Calculated properties

| compound | space group | theory | remark | top zone-centre optical mode [cm-1] |
|---|---|---|---|---|
| Ba₂LaBiO₆ | R3̄, No. 148 | PBEsol | without LO-TO splitting | 632 |